First-principles data

H–Si(100)(2×1) with one Si–H bond per dimer atom, band of the C-C stretch of CH bonded to two C and Hf (2 modes per cell) at the reacting site after the step Si-H* + HfCp(NMe2)3 → Si-Hf(C5H5)(NMe2)2* + HNMe2, 1.2 nm² surface cell by r2SCAN+rVV10 (remark: the product may have lower forms) => harmonic wavenumber of the lowest mode in the band 1386 1/cm, harmonic wavenumber of the highest mode in the band 1396 1/cm
hydroxylated (101) face of α-cristobalite SiO2 with 4.9 OH nm⁻² present as single silanols, band of the Si-O stretch of OH bonded to Si (mixed with the bend of OH bonded to Si; motion of the slab's own bonds; 4 modes per cell) at the reacting site before the step O-H* + Hf(MeCp)2Me(OMe) → O-Hf(MeCp)2(OMe)* + CH4, 1.6 nm² surface cell by r2SCAN+rVV10 (remark: such values missed their lab check in r2SCAN+rVV10) => harmonic wavenumber of the lowest mode in the band 891 1/cm, harmonic wavenumber of the highest mode in the band 952 1/cm